First-principles data

In3CuP2Te2 [P-4m2, no. 115]
functional: HSE
theoretical E_g^dir: 0.81 eV
theoretical energy gap including spin-orbit interaction: 0.64 eV
theoretical lowest direct bandgap including spin-orbit interaction: 0.64 eV

PdNi2Ti2 [P4/mbm, no. 127]
functional: r²SCAN
Bader volume averaged over Ti sites: 9.6 Å³
Bader volume averaged over Ni sites: 14.7 Å³
Bader volume averaged over Pd sites: 18.9 Å³

Sn8AgCa2 [P4/mmm, no. 123]
functional: r²SCAN
bulk modulus B_0: 50 GPa

SrCo3(CO3)4 [R3]
functional: r2SCAN+U
E_VBM − E_VBM(opposite spin): 0.09 eV
opposite-spin conduction band edge above the CBM: 0.06 eV